Computed values

Crystal & System & Theory & Remark & Result \\
\hline
oxygen interstitial near the heterointerface of an amorphous HfO$_2$ film on amorphous In$_3$GaZn$_2$O$_8$ & at a depth of 2.8 Å in amorphous HfO$_2$ from interface 1, bonded to 3 Hf + 1 O for q = +2 and to 3 Hf for q = -2 & TASK & one site in one model; a metastable level in HSE06; the glass itself may hold the carrier; the defect moves or rebonds away from this site; the same calculation in HSE06 missed its lab check & transition level above valence band of amorphous In3GaZn2O8 (0/-1) 0.41 eV \\
a-Al$_2$O$_3$/a-In$_3$GaZn$_2$O$_8$ interface with a nearby oxygen vacancy & 6.7 Å into the a-In$_3$GaZn$_2$O$_8$ from interface 2 & HSE06 & one site in one model; one charge is only metastable; the glass itself may hold the carrier; the defect moves or rebonds away from this site; a lower structure may be missing; this method missed its lab check & transition level above valence band of amorphous In3GaZn2O8 (+2/0) 2.86 eV \\